DFT results

crystal & symmetry & system & method & surface energy [J/m²] \\
\hline
N$_{2}$TaY (010) & No. 62 & - & r2SCAN meta-GGA & 2.1 \\
Ge$_{3}$Hf$_{3}$Ta$_{2}$ (10-10) & No. 193 & - & r²SCAN+rVV10 & 2.3 \\
chalcopyrite BeSnAs2 & I-42d & (001) surface & r²SCAN+rVV10 & 1.1 \\
molybdenum mononitride (MoN) & No. 194 & (10-13) facet & r2SCAN meta-GGA & 2.2 \\
BaPbF4 & P4/mmm & (001) surface & r2SCAN meta-GGA & 0.3 \\
Co6AlGe & P4/mmm & (100) surface & r2SCAN meta-GGA & 2.0 \\
Sc2MgGa2 & P4/mbm & (100) surface & r2SCAN meta-GGA & 1.4 \\
Ge$_{3}$Mn$_{5}$ (0001) & No. 193 & - & r2SCAN meta-GGA & 1.1 \\